Computed values

Formula & Symmetry & System & Theory & Lowest optical phonon frequency at Γ (imaginary shown as negative) [cm⁻¹] \\
\hline
Al$_{3}$Ga$_{2}$PSb$_{4}$ & R3m, no. 160 & +4.5% shear strain between [0001] and [11-20] & MACE-MPA-0 (machine-learned potential) & 34.12 \\